When ScPdCuSi₂ (I4̄m2) is calculated with DFT-r2SCAN, the average atomic basin volume of scandium from Bader analysis is 11.5 Å³, the average atomic basin volume of palladium from Bader analysis is 18.9 Å³, the average atomic basin volume of copper from Bader analysis is 13.1 Å³ and the average atomic basin volume of silicon from Bader analysis is 16.4 Å³. We ran DFT-r2SCAN on La₅Ag₃ (P4/mmm) and found that its average atomic basin volume of lanthanum from Bader analysis is 29.9 Å³ and its average atomic basin volume of silver from Bader analysis is 31.8 Å³. We ran r²SCAN+U on tantalite-(Mn) (MnTa₂O₆) and found that its average atomic basin volume of manganese from Bader analysis is 9.8 Å³, its average atomic basin volume of tantalum from Bader analysis is 9.1 Å³ and its average atomic basin volume of oxygen from Bader analysis is 12.8 Å³. When Sr₂CaSbN (P4/mmm) is calculated with r²SCAN+rVV10, the average atomic basin volume of strontium from Bader analysis is 19.6 Å³, the average atomic basin volume of calcium from Bader analysis is 15.3 Å³, the average atomic basin volume of antimony from Bader analysis is 54.6 Å³ and the average atomic basin volume of nitrogen from Bader analysis is 20.6 Å³. When Ag₂HgICl₃ (Cm) is calculated with r²SCAN+rVV10, the average atomic basin volume of silver from Bader analysis is 19.4 Å³, the average atomic basin volume of mercury from Bader analysis is 22.2 Å³, the average atomic basin volume of iodine from Bader analysis is 37.6 Å³ and the average atomic basin volume of chlorine from Bader analysis is 26.9 Å³. We ran DFT-r2SCAN on ScHfZr₄Si₄ (P4/m) and found that its average atomic basin volume of scandium from Bader analysis is 12.4 Å³, its average atomic basin volume of hafnium from Bader analysis is 17.9 Å³, its average atomic basin volume of zirconium from Bader analysis is 16.4 Å³ and its average atomic basin volume of silicon from Bader analysis is 22.6 Å³. When Ca₃EuV₄O₁₂ (Pm) is calculated with r²SCAN+U, the average atomic basin volume of calcium from Bader analysis is 11.3 Å³, the average atomic basin volume of europium from Bader analysis is 14.8 Å³, the average atomic basin volume of vanadium from Bader analysis is 6.8 Å³ and the average atomic basin volume of oxygen from Bader analysis is 11.9 Å³. When Rb2TlInSe4 (I-4) is calculated with r²SCAN+rVV10, the average atomic basin volume of rubidium from Bader analysis is 29.7 Å³, the average atomic basin volume of thallium from Bader analysis is 26.5 Å³, the average atomic basin volume of indium from Bader analysis is 21.6 Å³ and the average atomic basin volume of selenium from Bader analysis is 40.2 Å³.